Calculated properties

Crystal  System  Method  Remark  Result
perovskite cell of 4 SrTiO3 units with co-substitution of 1 Sr by Na and 1 O by F  clamped single-domain crystal at 0 K, lowest-energy atomic arrangement found, optimized at zero stress, space group Cm, referred to pseudocubic axes a ≤ b ≤ c  DFT (LDA)  the same calculation in r2SCAN+rVV10 missed its lab check; the cell is polar, so this may be a frozen ferroelectric's response; omits the quantum motion that keeps real SrTiO3 non-polar  differential permittivity along b averaged over fields from −1 to +1 MV/cm 103; P_ind along b at 1 MV/cm 9.00 μC cm⁻²; b-axis energy storage density (ESD) at 1 MV/cm 3.76 J/cm³
oxygen-deficient Y-doped rutile TiO2 (2 Ti-site Y and 1 O vacancy in 8 f.u.)  most stable configuration found, (101)-oriented film coherently strained on SnO2, P1 symmetry, axes of the ideal rutile cell, monodomain, 0 K, fixed strain  DFT (LDA)  the same calculation in r2SCAN+rVV10 missed its lab check; undoped rutile TiO2 comes out much too soft  large-signal εr (E ⊥ film plane, ±1 MV/cm) 35.3; field-induced polarization perpendicular to the film at 1 MV/cm, for the stiffer field polarity 3.03 μC cm⁻²; out-of-plane Wst at 1 MV/cm (stiffer field polarity) 1.51 J/cm³
PbTiO3 in its perovskite form  (001) film at +1% biaxial strain, space group Amm2, pseudocubic axes a ≤ b, single domain at 0 K and fixed strain  r2SCAN+rVV10 with PBEsol's Born charges and ε∞  this method missed its lab check; the cell is polar, so this may be a frozen ferroelectric's response  large-signal εr (E ⊥ film plane, ±1 MV/cm) 172; induced out-of-plane polarisation at a field of 1 MV/cm 15.15 μC cm⁻²; stored energy density U (E = 1 MV/cm, out of plane) 7.34 J/cm³
(Al, Ta) co-doped rutile TiO2 with 1 Al and 1 Ta on Ti sites in 8 formula units  most stable configuration found, fully relaxed cell, monoclinic Cm, parent rutile axes with a ≤ b, monodomain, constant strain, T = 0 K  DFT (LDA)  the same calculation in r2SCAN+rVV10 missed its lab check; seems to include a switch that may be irreversible; the cell is polar, so this may be a frozen ferroelectric's response; undoped rutile TiO2 comes out much too soft  differential permittivity along b averaged over fields from −1 to +1 MV/cm 147; b-axis induced polarization at E = 1 MV/cm (stiffer bias polarity) 9.57 μC cm⁻²; stored energy density U under an electric field of 1 MV/cm in the less polarizable sense along b 4.72 J/cm³; electric-field-induced polarisation under 1 MV/cm in the more polarisable sense of the b axis 16.35 μC cm⁻²; energy stored per unit volume in a 1 MV/cm field along the softer of the ±b directions 4.84 J/cm³
(Sr, Ta) co-doped rutile TiO2 with 1 Sr and 2 Ta on Ti sites in 8 formula units  most stable configuration found, fully relaxed cell, monoclinic Cm, parent rutile axes with a ≤ b, monodomain, constant strain, T = 0 K  DFT (LDA)  the same calculation in r2SCAN+rVV10 missed its lab check; the cell is polar, so this may be a frozen ferroelectric's response; undoped rutile TiO2 comes out much too soft  effective dielectric constant along the c axis over a ±1 MV/cm field range 45.1; field-induced polarisation along c at 1 MV/cm, stiffer sense 3.84 μC cm⁻²; stored energy density at 1 MV/cm along c (stiffer field polarity) 1.90 J/cm³; ΔPc at 1 MV/cm (E ∥ c, softer sense) 3.97 μC cm⁻²; U_stored (E = 1 MV/cm, E ∥ c, softer polarity) 1.99 J/cm³
Te-substituted rutile TiO2 (1 Te_Ti per 8-f.u. cell)  stress-free, space group Cm, the ideal rutile cell's axes a ≤ b, single domain at 0 K and fixed strain  r2SCAN+rVV10 with PBEsol's Born charges and ε∞  this method missed its lab check; functionals disagree on whether it's polar; the cell is polar, so this may be a frozen ferroelectric's response; undoped rutile TiO2 comes out much too soft  effective dielectric constant along the c axis over a ±1 MV/cm field range 403; field-induced polarisation along c at 1 MV/cm, stiffer sense 32.36 μC cm⁻²; stored energy density at 1 MV/cm along c (stiffer field polarity) 12.35 J/cm³; ΔPc at 1 MV/cm (E ∥ c, softer sense) 38.81 μC cm⁻²; U_stored (E = 1 MV/cm, E ∥ c, softer polarity) 12.43 J/cm³
BaSnO3 in its perovskite form  film with -3% equibiaxial strain in the (001) plane, I4/mcm symmetry, axes apc ≤ bpc, monodomain, cell fully clamped, 0 K  DFT (LDA)  not checked against measurements  large-signal εr (E ⊥ film plane, ±1 MV/cm) 22.0; induced out-of-plane polarisation at a field of 1 MV/cm 1.86 μC cm⁻²; stored energy density U (E = 1 MV/cm, out of plane) 0.94 J/cm³
rutile TiO2 supercell (8 formula units) with 1 Al substituting for Ti and 1 F for O  most stable configuration found, fully relaxed cell, monoclinic Cm, parent rutile axes with a ≤ b, monodomain, constant strain, T = 0 K  DFT (LDA)  the same calculation in r2SCAN+rVV10 missed its lab check; undoped rutile TiO2 comes out much too soft  effective dielectric constant along the c axis over a ±1 MV/cm field range 108; field-induced polarisation along c at 1 MV/cm, stiffer sense 9.15 μC cm⁻²; stored energy density at 1 MV/cm along c (stiffer field polarity) 4.38 J/cm³; ΔPc at 1 MV/cm (E ∥ c, softer sense) 9.83 μC cm⁻²; U_stored (E = 1 MV/cm, E ∥ c, softer polarity) 4.83 J/cm³
a (111) superlattice of perovskite SrTiO3 and SrZrO3  1 and 1 cation planes in turn, stress-free, space group P21/c, pseudocubic axes a ≤ b ≤ c, single domain at 0 K and fixed strain  r2SCAN+rVV10 with PBEsol's Born charges and ε∞  this method missed its lab check; omits the quantum motion that keeps real SrTiO3 non-polar  out-of-plane dielectric constant between fields of ±1 MV/cm 62.0; electric-field-induced polarisation along the stacking direction at 1 MV/cm 5.40 μC cm⁻²; stored energy density ∫E dP from 0 to 1 MV/cm normal to the layers 2.68 J/cm³
(La, Ta) co-doped rutile TiO2 with 1 La and 1 Ta on Ti sites in 16 formula units  most stable configuration found, fully relaxed cell, P1 symmetry, parent rutile axes a ≤ b, monodomain response at 0 K and fixed strain  DFT (LDA)  the same calculation in r2SCAN+rVV10 missed its lab check; the rutile cell is partly reconstructed; the rutile cell can't hold a distortion that may lower it; the cell is polar, so this may be a frozen ferroelectric's response; undoped rutile TiO2 comes out much too soft  effective dielectric constant along the c axis over a ±1 MV/cm field range 194; field-induced polarisation along c at 1 MV/cm, stiffer sense 15.91 μC cm⁻²; stored energy density at 1 MV/cm along c (stiffer field polarity) 7.80 J/cm³; ΔPc at 1 MV/cm (E ∥ c, softer sense) 18.28 μC cm⁻²; U_stored (E = 1 MV/cm, E ∥ c, softer polarity) 9.37 J/cm³
(Al, Ta) co-doped rutile TiO2 with 1 Al and 1 Ta on Ti sites in 8 formula units  minimum-energy configuration among those tried, (110) film with in-plane lattice fixed to MoO2, SG Cm, ideal rutile axes a ≤ b, one domain, 0 K, constant strain  r2SCAN+rVV10 with PBEsol's Born charges and ε∞  this method missed its lab check; for one orientation of the dopants; the cell is polar, so this may be a frozen ferroelectric's response; undoped rutile TiO2 comes out much too soft  large-signal εr (E ⊥ film plane, ±1 MV/cm) 75.9; induced out-of-plane polarisation at a field of 1 MV/cm 6.63 μC cm⁻²; stored energy density U (E = 1 MV/cm, out of plane) 3.23 J/cm³
perovskite BaTiO3 with 3 Hf for Ti in 8 formula units  one quasi-random cell, stress-free, space group Cm, pseudocubic axes a ≤ b ≤ c, single domain at 0 K and fixed strain  DFT (LDA)  the same calculation in r2SCAN+rVV10 missed its lab check; the cell is polar, so this may be a frozen ferroelectric's response  dielectric constant along a between fields of ±1 MV/cm 53.6; induced polarization along the a axis at 1 MV/cm for the stiffer field polarity 4.39 μC cm⁻²; stored energy density ∫E dP from 0 to 1 MV/cm along a, in the stiffer sense 2.15 J/cm³; a-axis polarisation induced by a field of 1 MV/cm in the more polarisable sense 4.92 μC cm⁻²; dielectric energy density under 1 MV/cm applied in the more polarizable sense along a 2.53 J/cm³
oxygen-deficient Al-doped rutile TiO2 (2 Ti-site Al and 1 O vacancy in 8 f.u.)  most stable configuration found, (110)-oriented film, -2% in-plane biaxial strain, Cm symmetry, axes of the ideal rutile cell, a ≤ b, monodomain, fixed strain, 0 K  r2SCAN+rVV10 with PBEsol's Born charges and ε∞  this method missed its lab check; undoped rutile TiO2 comes out much too soft  large-signal εr (E ⊥ film plane, ±1 MV/cm) 23.7; field-induced polarization perpendicular to the film at 1 MV/cm, for the stiffer field polarity 1.96 μC cm⁻²; out-of-plane Wst at 1 MV/cm (stiffer field polarity) 0.97 J/cm³
La-doped, O-deficient anatase TiO2 (2 La_Ti + 1 V_O in 16 f.u.)  lowest-energy configuration found, relaxed to zero stress, space group P1, parent anatase axes with a ≤ b, single domain at 0 K and constant strain  r2SCAN+rVV10 with PBEsol's Born charges and ε∞  this method missed its lab check; the anatase cell is partly reconstructed; functionals give different space groups; seems to include a switch that may be irreversible; the cell is polar, so this may be a frozen ferroelectric's response  dielectric constant along a between fields of ±1 MV/cm 85.0; induced polarization along the a axis at 1 MV/cm for the stiffer field polarity 6.23 μC cm⁻²; stored energy density ∫E dP from 0 to 1 MV/cm along a, in the stiffer sense 3.15 J/cm³; a-axis polarisation induced by a field of 1 MV/cm in the more polarisable sense 8.65 μC cm⁻²; dielectric energy density under 1 MV/cm applied in the more polarizable sense along a 3.47 J/cm³
rs-MgO (16-f.u. supercell, 2 Mg replaced with Be)  one quasi-random cell, (111) film at +2% biaxial strain, space group P1, pseudocubic axes a ≤ b ≤ c, single domain at 0 K and fixed strain  DFT (LDA)  not checked against measurements; r2SCAN+rVV10 misses the rise in permittivity seen in real (Be,Mg)O films  large-signal εr (E ⊥ film plane, ±1 MV/cm) 10.1; induced out-of-plane polarisation at a field of 1 MV/cm 0.81 μC cm⁻²; stored energy density U (E = 1 MV/cm, out of plane) 0.40 J/cm³
anatase cell of 16 TiO2 units with magnesium replacing 1 of the titanium atoms and 2 H in the interstices  lowest-energy configuration found, relaxed to zero stress, space group P1, parent anatase axes with a ≤ b, single domain at 0 K and constant strain  r2SCAN+rVV10 with PBEsol's Born charges and ε∞  this method missed its lab check  differential permittivity along b averaged over fields from −1 to +1 MV/cm 57.8; b-axis induced polarization at E = 1 MV/cm (stiffer bias polarity) 5.00 μC cm⁻²; stored energy density U under an electric field of 1 MV/cm in the less polarizable sense along b 2.46 J/cm³; electric-field-induced polarisation under 1 MV/cm in the more polarisable sense of the b axis 5.05 μC cm⁻²; energy stored per unit volume in a 1 MV/cm field along the softer of the ±b directions 2.48 J/cm³
rutile TiO2 with 1 Mg for Ti and 1 O vacancy in 8 formula units  lowest arrangement found, (101) film clamped to the lattice of IrO2, space group P1, the ideal rutile cell's axes, single domain at 0 K and fixed strain  DFT (LDA)  the same calculation in r2SCAN+rVV10 missed its lab check; for one orientation of the dopants; the cell is polar, so this may be a frozen ferroelectric's response; undoped rutile TiO2 comes out much too soft  large-signal εr (E ⊥ film plane, ±1 MV/cm) 70.4; field-induced polarization perpendicular to the film at 1 MV/cm, for the stiffer field polarity 6.03 μC cm⁻²; out-of-plane Wst at 1 MV/cm (stiffer field polarity) 2.97 J/cm³
rutile TiO2 supercell (8 formula units) with 1 P substituting for Ti and 1 N for O  most stable configuration found, fully relaxed cell, P1 symmetry, parent rutile axes a ≤ b, monodomain response at 0 K and fixed strain  DFT (LDA)  the same calculation in r2SCAN+rVV10 missed its lab check; the cell is polar, so this may be a frozen ferroelectric's response; undoped rutile TiO2 comes out much too soft  differential permittivity along b averaged over fields from −1 to +1 MV/cm 72.9; b-axis induced polarization at E = 1 MV/cm (stiffer bias polarity) 6.09 μC cm⁻²; stored energy density U under an electric field of 1 MV/cm in the less polarizable sense along b 2.99 J/cm³; electric-field-induced polarisation under 1 MV/cm in the more polarisable sense of the b axis 6.65 μC cm⁻²; energy stored per unit volume in a 1 MV/cm field along the softer of the ±b directions 3.36 J/cm³
TiO2 in the rutile structure  (111) film clamped to the lattice of WO2, space group C2/c, the ideal rutile cell's axes a ≤ b, single domain at 0 K and fixed strain  r2SCAN+rVV10 with PBEsol's Born charges and ε∞  this method missed its lab check; undoped rutile TiO2 comes out much too soft  large-signal εr (E ⊥ film plane, ±1 MV/cm) 95.8; induced out-of-plane polarisation at a field of 1 MV/cm 8.39 μC cm⁻²; stored energy density U (E = 1 MV/cm, out of plane) 4.14 J/cm³
rutile-type TiO2 with 1 substitutional Al on the Ti sublattice and 1 interstitial H per 8-formula-unit cell  most stable configuration found, (101)-oriented film coherently strained on RuO2, P1 symmetry, axes of the ideal rutile cell, monodomain, 0 K, fixed strain  DFT (LDA)  the same calculation in r2SCAN+rVV10 missed its lab check; for one orientation of the dopants; undoped rutile TiO2 comes out much too soft  large-signal εr (E ⊥ film plane, ±1 MV/cm) 111; field-induced polarization perpendicular to the film at 1 MV/cm, for the stiffer field polarity 9.53 μC cm⁻²; out-of-plane Wst at 1 MV/cm (stiffer field polarity) 4.63 J/cm³
TiO2 in the rutile structure  C2/m film in (111) orientation, strained toward IrO2 by 50% of the lattice mismatch, ideal rutile axes labeled so that a ≤ b, one domain, fixed lattice vectors, T = 0 K  DFT-PBEsol  the same calculation in r2SCAN+rVV10 missed its lab check; undoped rutile TiO2 comes out much too soft  large-signal εr (E ⊥ film plane, ±1 MV/cm) 363; induced out-of-plane polarisation at a field of 1 MV/cm 32.01 μC cm⁻²; stored energy density U (E = 1 MV/cm, out of plane) 16.11 J/cm³
Ce-substituted rutile TiO2 (2 Ce_Ti per 8-f.u. cell)  one quasi-random cell, stress-free, space group P1, the ideal rutile cell's axes a ≤ b, single domain at 0 K and fixed strain  r2SCAN+rVV10 with PBEsol's Born charges and ε∞  this method missed its lab check; the rutile cell is partly reconstructed; the cell is polar, so this may be a frozen ferroelectric's response; undoped rutile TiO2 comes out much too soft  dielectric constant along a between fields of ±1 MV/cm 72.1; induced polarization along the a axis at 1 MV/cm for the stiffer field polarity 6.08 μC cm⁻²; stored energy density ∫E dP from 0 to 1 MV/cm along a, in the stiffer sense 3.00 J/cm³; a-axis polarisation induced by a field of 1 MV/cm in the more polarisable sense 6.52 μC cm⁻²; dielectric energy density under 1 MV/cm applied in the more polarizable sense along a 3.29 J/cm³
TiO2 in the rutile structure  coherent (001) film at +2% biaxial strain, one I-4 domain, ideal rutile axes chosen so that a ≤ b, 0 K, strain held constant  r2SCAN+rVV10 with PBEsol's Born charges and ε∞  this method missed its lab check; the field probably drives it into or near another form; its symmetry isn't settled; undoped rutile TiO2 comes out much too soft  large-signal εr (E ⊥ film plane, ±1 MV/cm) 428; induced out-of-plane polarisation at a field of 1 MV/cm 37.78 μC cm⁻²; stored energy density U (E = 1 MV/cm, out of plane) 23.29 J/cm³
Si-substituted rutile TiO2 (1 Si_Ti per 8-f.u. cell)  coherent (110) film at -2% biaxial strain, one C2/m domain, ideal rutile axes chosen so that a ≤ b, 0 K, strain held constant  r2SCAN+rVV10 with PBEsol's Born charges and ε∞  this method missed its lab check; for one orientation of the dopants; undoped rutile TiO2 comes out much too soft  large-signal εr (E ⊥ film plane, ±1 MV/cm) 66.3; induced out-of-plane polarisation at a field of 1 MV/cm 5.78 μC cm⁻²; stored energy density U (E = 1 MV/cm, out of plane) 2.88 J/cm³
rutile TiO2 supercell (8 formula units) with 1 Dy substituting for Ti and 1 F for O  most stable configuration found, fully relaxed cell, monoclinic Cm, parent rutile axes with a ≤ b, monodomain, constant strain, T = 0 K  r2SCAN+rVV10 with PBEsol's Born charges and ε∞  this method missed its lab check; undoped rutile TiO2 comes out much too soft  differential permittivity along b averaged over fields from −1 to +1 MV/cm 68.9; b-axis induced polarization at E = 1 MV/cm (stiffer bias polarity) 5.97 μC cm⁻²; stored energy density U under an electric field of 1 MV/cm in the less polarizable sense along b 2.98 J/cm³; electric-field-induced polarisation under 1 MV/cm in the more polarisable sense of the b axis 6.05 μC cm⁻²; energy stored per unit volume in a 1 MV/cm field along the softer of the ±b directions 3.03 J/cm³
Sr3Hf2O7 in the Ruddlesden-Popper structure  (001) film at +2% biaxial strain, space group Cmc21, the ideal Ruddlesden-Popper cell's axes a ≤ b, single domain at 0 K and fixed strain  DFT-PBEsol  not checked against measurements; the cell is polar, so this may be a frozen ferroelectric's response  large-signal εr (E ⊥ film plane, ±1 MV/cm) 16.7; induced out-of-plane polarisation at a field of 1 MV/cm 1.39 μC cm⁻²; stored energy density U (E = 1 MV/cm, out of plane) 0.70 J/cm³
SmAlO3 in its perovskite form  Pnma, relaxed to zero stress, pseudocubic a ≤ b ≤ c, monodomain, T = 0 K, strain held fixed  DFT (LDA)  not checked against measurements  effective dielectric constant along the c axis over a ±1 MV/cm field range 18.9; ΔPc at 1 MV/cm 1.59 μC cm⁻²; energy storage density at 1 MV/cm along c 0.79 J/cm³
perovskite SrTiO3 with 1 W for Ti and 1 Sr vacancy in 4 formula units  lowest arrangement found, stress-free, space group P1, pseudocubic axes a ≤ b ≤ c, single domain at 0 K and fixed strain  r2SCAN+rVV10 with PBEsol's Born charges and ε∞  this method missed its lab check; the cell is polar, so this may be a frozen ferroelectric's response; omits the quantum motion that keeps real SrTiO3 non-polar  dielectric constant along a between fields of ±1 MV/cm 166; induced polarization along the a axis at 1 MV/cm for the stiffer field polarity 11.47 μC cm⁻²; stored energy density ∫E dP from 0 to 1 MV/cm along a, in the stiffer sense 4.88 J/cm³; a-axis polarisation induced by a field of 1 MV/cm in the more polarisable sense 17.73 μC cm⁻²; dielectric energy density under 1 MV/cm applied in the more polarizable sense along a 7.82 J/cm³
TiO2 in the rutile structure  C2/m film in (111) orientation, strained toward RhO2 by 25% of the lattice mismatch, ideal rutile axes labeled so that a ≤ b, one domain, fixed lattice vectors, T = 0 K  r2SCAN+rVV10 with PBEsol's Born charges and ε∞  this method missed its lab check; its symmetry isn't settled; undoped rutile TiO2 comes out much too soft  large-signal εr (E ⊥ film plane, ±1 MV/cm) 260; induced out-of-plane polarisation at a field of 1 MV/cm 22.97 μC cm⁻²; stored energy density U (E = 1 MV/cm, out of plane) 9.54 J/cm³
Sn-substituted rutile TiO2 (1 Sn_Ti per 8-f.u. cell)  stress-free, space group C2/m, the ideal rutile cell's axes a ≤ b, single domain at 0 K and fixed strain  r2SCAN+rVV10 with PBEsol's Born charges and ε∞  this method missed its lab check; undoped rutile TiO2 comes out much too soft  effective dielectric constant along the c axis over a ±1 MV/cm field range 182; ΔPc at 1 MV/cm 16.02 μC cm⁻²; energy storage density at 1 MV/cm along c 7.31 J/cm³
anatase polymorph of TiO2 with substitution of 1 Ti by Ba and 2 O by F in every 16 formula units  most stable of the configurations tested, unstressed P-4m2 structure, axes as in ideal anatase with a ≤ b, single-domain constant-strain values at 0 K  DFT-PBEsol  the same calculation in r2SCAN+rVV10 missed its lab check  differential permittivity along b averaged over fields from −1 to +1 MV/cm 52.5; P_ind along b at 1 MV/cm 4.56 μC cm⁻²; b-axis energy storage density (ESD) at 1 MV/cm 2.26 J/cm³
rutile TiO2 with 4 Ge for Ti in 8 formula units  one quasi-random cell, stress-free, space group Cm, the ideal rutile cell's axes a ≤ b, single domain at 0 K and fixed strain  DFT-PBEsol  the same calculation in r2SCAN+rVV10 missed its lab check; the cell is polar, so this may be a frozen ferroelectric's response; undoped rutile TiO2 comes out much too soft  differential permittivity along b averaged over fields from −1 to +1 MV/cm 46.8; b-axis induced polarization at E = 1 MV/cm (stiffer bias polarity) 3.75 μC cm⁻²; stored energy density U under an electric field of 1 MV/cm in the less polarizable sense along b 1.85 J/cm³; electric-field-induced polarisation under 1 MV/cm in the more polarisable sense of the b axis 4.37 μC cm⁻²; energy stored per unit volume in a 1 MV/cm field along the softer of the ±b directions 2.29 J/cm³